HSE06 predicts that RaI3Br (P1) (remark: doubtful: it includes the strain energy of another functional's geometry) has an enthalpy of mixing ΔH_mix from the P-1 end members RaI4 and RaBr4 of -26.86 meV/atom.